Computed values

Task: estimate the r2SCAN+rVV10 result for the reaction N-H* + Mo(NtBu)2(NMe2)2 → N-Mo(NtBu)2(NMe2)* + HNMe2 (Mo(NtBu)2(NMe2)2 = bis(tert-butylimido)bis(dimethylamido)molybdenum) at a full inhibitor layer of acetylacetone (enol) (bound by Hacac + NH2* → C5H7O2* + NH3; 3.4 per nm²), less one molecule per cell, on amorphous Si3N4 surface with 4.3 NH2 nm⁻² and 4.3 NH nm⁻² (lateral cell area: 1.16 nm²) (remark: not checked against measurements; from a constrained structure, not a true saddle; its edge-sharing tetrahedra may be unusually reactive; one patch of a glass that a learned potential made; the slab has a lower form).
Answer: transition-state energy (relative to the separated reactants) 2.36 eV and shift of the transition-state energy by the inhibitor (inhibited less uninhibited surface, each at its best site) 2.78 eV

Task: estimate the rev-vdW-DF2//r2SCAN+rVV10 result for the reaction Ta(NMe2)5 → Ta(NMe2)4* + NMe2* (Ta(NMe2)5 = pentakis(dimethylamido)tantalum) at a full inhibitor layer of (dimethylamino)trimethylsilane (bound by SiMe3(NMe2) → SiC5H14N* + ½ H2; 1.9 per nm²) on bare ruthenium(0001) (lateral cell area: 1.57 nm²) (remark: not checked against measurements; the inhibitors move aside, over an unknown barrier).
Answer: transition-state energy (relative to the separated reactants) 2.17 eV, activation barrier (from the adsorbed state) 2.71 eV and shift of the transition-state energy by the inhibitor (inhibited less uninhibited surface, each at its best site) 3.77 eV

Task: estimate the HSE06-D3(BJ)//r2SCAN+rVV10 result for the reaction O-H* + Ru(tmm)(CO)3 → O-Ru(CO)3(tmm·H)* (Ru(tmm)(CO)3 = tricarbonyl(trimethylenemethane)ruthenium) at a full inhibitor layer of acetylacetone (enol) (bound by Hacac + OH* → C5H7O2* + H2O; 3.6 per nm²), less one molecule per cell, on amorphous Al2O3 film surface with an areal OH density of 7.2/nm² (lateral cell area: 1.11 nm²) (remark: not checked against measurements; an unconfirmed saddle; one patch of a glass that a learned potential made; the slab has a lower form).
Answer: transition-state energy (relative to the separated reactants) 1.57 eV, activation barrier (from the adsorbed state) 2.04 eV and shift of the transition-state energy by the inhibitor (inhibited less uninhibited surface, each at its best site) 0.92 eV

Q: What does HSE06-D3(BJ)//r2SCAN+rVV10 give for the reaction Ta(NMe2)5 → Ta(NMe2)4* + NMe2* (with one of the surface's OH pulled off it and onto the Ta, so that the unit has no bond to the surface; Ta(NMe2)5 = pentakis(dimethylamido)tantalum) on amorphous HfO2 with 6.7 OH per nm² (1.19 nm² cell) (remark: r2SCAN+rVV10 missed its lab check on barriers; one patch of a glass that a learned potential made)?
A: The transition-state energy (relative to the separated reactants) is -0.46 eV.

Task: estimate the HSE06-D3(BJ)//r2SCAN+rVV10 result for the reaction O-H* + Hf(NMe2)4 → O-Hf(NMe2)3* + HNMe2 (Hf(NMe2)4 = tetrakis(dimethylamido)hafnium) at a full inhibitor layer of 3-hexyne (bound by hexyne + H* → C6H11*; 2.7 per nm²) on amorphous TiO2 film surface with an areal OH density of 4.1/nm² (lateral cell area: 1.46 nm²) (remark: not checked against measurements; an unconfirmed saddle; one patch of a glass that a learned potential made).
Answer: transition-state energy (relative to the separated reactants) 0.37 eV, activation barrier (from the adsorbed state) 1.05 eV and shift of the transition-state energy by the inhibitor (inhibited less uninhibited surface, each at its best site) 2.69 eV

Q: What does RPBE//r2SCAN+rVV10 give for the reaction O-SiH(NMe2)2* + OH → O-Si(NMe2)2(OH)* + H (ligand's substitution by a radical; following O-H* + SiH(NMe2)3 → O-SiH(NMe2)2* + HNMe2; the grafted Si is bonded to one O of the surface) on α-cristobalite SiO2(101) with 4.9 single silanols per nm² (1.63 nm² cell) (remark: not checked against measurements; a higher saddle may lie on the way; depends on whether the radical takes a hydrogen bond)?
A: The transition-state energy (relative to the separated reactants) is -1.20 eV, the reverse barrier (from the adsorbed products) is 0.02 eV and the overall barrier (largest rise from any state to a later one, desorption included) is 0.03 eV.

Task: estimate the optB88-vdW//r2SCAN+rVV10 result for the reaction [C4H7O]* + Hf(OtBu)4 → OtBu* + [C4H7O]Hf(OtBu)3* (Hf(OtBu)4 = tetrakis(tert-butoxo)hafnium) at a full inhibitor layer of butanal (bound by butanal → C4H7O* + ½ H2; 4.0 per nm²) on bare W(110) (1.48 nm² cell) (remark: not checked against measurements; from a constrained structure, not a true saddle).
Answer: transition-state energy (relative to the separated reactants) 3.86 eV and activation barrier (from the adsorbed state) 4.90 eV

Task: estimate the r2SCAN+rVV10 result for the reaction MoCl5 → MoCl4* + Cl* at a full inhibitor layer of acetylacetone (enol) (bound by Hacac + OH* → C5H7O2* + H2O; 3.0 per nm²), less one molecule per cell, on monoclinic ZrO2(-111), hydroxylated (4.5 bridging OH per nm²) (lateral cell area: 1.33 nm²) (remark: not checked against measurements; an unconfirmed saddle; the reference layer relaxed to a lower form).
Answer: transition-state energy (relative to the separated reactants) -1.65 eV and shift of the transition-state energy by the inhibitor (inhibited less uninhibited surface, each at its best site) 1.28 eV

Task: estimate the optB88-vdW//r2SCAN+rVV10 result for the reaction [C6H17N2Si]* + HfCl4 → Cl* + [C6H17N2Si]HfCl3* at a full inhibitor layer of bis(dimethylamino)dimethylsilane (bound by SiMe2(NMe2)2 → SiC6H17N2* + ½ H2; 2.0 per nm²) on bare molybdenum(110) (lateral cell area: 1.54 nm²) (remark: not checked against measurements; an unconfirmed saddle).
Answer: transition-state energy (relative to the separated reactants) 0.20 eV and activation barrier (from the adsorbed state) 0.84 eV

Q: What does rev-vdW-DF2//r2SCAN+rVV10 give for the reaction O-H* + MoO2Cl2 → O-MoOCl2(OH)* at a full inhibitor layer of trimethoxy(propyl)silane (bound by Si(nPr)(OMe)3 + H* → SiC5H13O2* + CH4O; 1.8 per nm²) on O-terminated TiN(111) with 1 ML O on the sites of the next N layer and H on 1/3 of the O atoms (lateral cell area: 1.62 nm²) (remark: not checked against measurements; from a constrained structure, not a true saddle)?
A: The transition-state energy (relative to the separated reactants) is -0.51 eV and the shift of the transition-state energy by the inhibitor (inhibited less uninhibited surface, each at its best site) is -0.18 eV.